perovskite SrTiO3:Sc,F (1 Sc_Ti + 1 F_O per 8 f.u.), lowest-energy config. found, stress = 0, SG Cm, pseudocubic a ≤ b ≤ c | r²SCAN+rVV10 (remark: not checked against measurements; the cell is polar, so this may be a frozen ferroelectric's response; omits the quantum motion that keeps real SrTiO3 non-polar; includes local shifts around the defects) | ionic polarization from formal charges: 11.5 μC/cm²
clean Si(111)-2×2 with adatoms, band of the twist of SiH2 bonded to C and Si (mixed with the rock of CH3 bonded to Si; one mode per cell) at the reacting site after the step SiH3CH3(g) → SiH2CH3* + H* (at an adatom and the nearest rest atom (bare Si and bare Si)), cell area 1.5 nm² | rev-vdW-DF2 (remark: the product may have lower forms) | harmonic wavenumber: 593 cm-1
bare Ru(0001), reaction Ru(PhEt)(Et-chd) → Ru(PhEt)* + Et-chd* (Ru(PhEt)(Et-chd) = (1-ethyl-1,4-cyclohexadiene)(ethylbenzene)ruthenium) at a full inhibitor layer of butylphosphonic acid (bound by BuPO3H2 → PC4H10O3* + ½ H2; 5.7 per nm²), less one molecule per cell,, 1.57 nm² cell, gas at 10 Pa | transition-state theory on optB88-vdW//r²SCAN+rVV10 (remark: not checked against measurements; from a constrained structure, not a true saddle; its electronic state is in doubt; the inhibitors move aside, over an unknown barrier; the reference layer relaxed to a lower form; with estimated vibrations) | log10 of the rate constant of the reaction from the adsorbed state in s⁻¹ (250 °C): -61.8
m-ZrO2(-111) hydroxylated with 4.5 bridging OH nm⁻², reaction O-H* + HfCp2Cl2 → O-Hf(C5H5)Cl2* + CpH (HfCp2Cl2 = dichlorobis(cyclopentadienyl)hafnium), 1.33 nm² surface unit cell, gas-phase pressure of 10 Pa | transition-state theory on ωB97M-V//r²SCAN+rVV10 (remark: r2SCAN+rVV10 missed its lab check on sticking probabilities; a higher saddle may lie on the way; a lower path may exist; includes a rearrangement of the surface; other bonds change too; with estimated vibrations) | log10 of the net rate per site in s⁻¹, ignoring competing reactions (150 °C): -4.3 | log10 of the net rate per site in s⁻¹, ignoring competing reactions (250 °C): -1.2 | log10 of the net rate per site in s⁻¹, ignoring competing reactions (350 °C): 0.2 | log10 of the net rate per site in s⁻¹, ignoring competing reactions (450 °C): 0.0
isolated neutral Ge–Se diatomic system, lowest state found, classical two-body scattering using the repulsive portion of V(R), COM collision energy | scalar-relativistic LDA (remark: not checked against measurements) | momentum-transfer cross section (at 100 eV): 3.84 Å² | momentum-transfer cross section (at 300 eV): 2.42 Å² | momentum-transfer cross section (at 1000 eV): 1.36 Å² | momentum-transfer cross section (at 3000 eV): 0.707 Å²
isolated neutral F–Fe diatomic system, state: lowest found, energy reference: free atoms | scalar-relativistic LDA (remark: not checked against measurements) | interaction energy (1.5 Å apart): -5.171 eV
pristine Mo(110), inhibitor layer of phenylphosphonic acid (bound by PhPO3H2 → PC6H6O3* + ½ H2), 1.54 nm² supercell | optB88-vdW//r²SCAN+rVV10 (remark: r2SCAN+rVV10 missed its lab check on layers' densities and losses) | reaction energy per added molecule (from 0 to 0.7 per nm²): -4.67 eV | reaction energy per added molecule (from 0.7 to 1.3 per nm²): -4.73 eV | reaction energy per added molecule (from 1.3 to 2 per nm²): -4.99 eV | reaction energy per added molecule (from 2 to 2.6 per nm²): -1.60 eV
added K atom in a-SiOCN (11% H), +1 charge state, Fermi level at the middle of the gap, averaged over supercells using the most stable site in each | DD-PBE0 on r²SCAN geometries (remark: not checked against measurements; the glass is a bond-switching model) | solution energy (against a free K atom): -2.69 eV